1. LuSbO$_4$ in P2/c: r²SCAN density 8.03 g/cm3, decomposition energy ΔE$_d$ (compound minus competing phases) 18 meV per atom, energy of cohesion 5.62 eV per atom
2. FeCuF$_6$ in R-3: r²SCAN density 4.00 g/cm3, decomposition energy ΔE$_d$ (compound minus competing phases) -19 meV per atom, energy of cohesion 3.89 eV per atom
3. PdHg in P213: r²SCAN ΔE$_f$ -0.15 eV per atom; vs measured: PdHg (P4/mmm): formation enthalpy -11.3 kcal/mol, or -0.245 eV/atom
4. Mn$_2$ZnCl$_6$ in P4$_2$/mnm: r2SCAN+U net spin moment 0.00 μB per atom